| Formula | Space group | Method | Remark | Enthalpy of formation [eV/atom] |
|---|---|---|---|---|
| scheelite-type HfGeO4 | - | RPBE | doubtful: it includes the strain energy of another functional's geometry | -2.35 |
| Ni12La2P7 | P-3, #147 | DFT (PBE) | - | -0.74 |
| SnHfSe4 | R-3m, #166 | DFT-LDA | doubtful: it includes the strain energy of another functional's geometry | -0.62 |
| NbHfSi4 | Amm2, #38 | DFT (PBEsol) | - | -0.57 |